{"formula": "Si", "sg": "Fd-3m, no. 227", "case": "interstitial Cr at the perfect 60° dislocation, Burgers vector 1/2⟨110⟩, line along ⟨110⟩, glide plane (111), core structure: glide set, with a 5/7 ring and its core atoms paired along the line, one defect per 15.4 Å of line", "xc": "HSE06 on r2SCAN geometries", "remark": "the same calculation in r2SCAN missed its lab check", "binding energy to the dislocation in charge state +1 (positive = attractive) [eV]": 0.66}